Within r2SCAN+rVV10, a surface Hf atom (bonded to 6 O, and to O of the adsorbate; 1.1 Å below the adsorbate-free surface's top heavy atom) beside intact adsorbed MeOH on clean m-HfO2(001) (adsorbed at a surface density of 0.95 × 10¹⁴ per cm²) (remark: the surface is metastable, as it has a lower form; at best metastable, as a reacted form is lower) is found to have a shortest Hf-O bond distance of 1.98 Å, a longest Hf–O bond of 2.64 Å and a Hf–O bond length to the adsorbate of 2.46 Å.